Calculated properties

compound, space group, functional, result
GaSi₃C₃N, R3m, r²SCAN, theoretical density 4.01 g/cc; atomisation energy per atom 5.95 eV per atom
Sr₇PtSn₈O₂₄, P4mm, r²SCANh, theoretical density 6.69 g/cc; formation energy with respect to competing phases 54 meV atom⁻¹
Pb3Ta2S4, P-3m1, vdW-DF3-opt2, theoretical density 9.12 g/cc; formation energy with respect to competing phases 30 meV atom⁻¹; electronic density of states at the Fermi level N(EF) 0.33 per eV per atom
Ag₈V₇MoF₄₈, C2/m, r²SCAN, theoretical density 4.32 g/cc; formation energy with respect to competing phases 11 meV atom⁻¹; atomisation energy per atom 4.14 eV per atom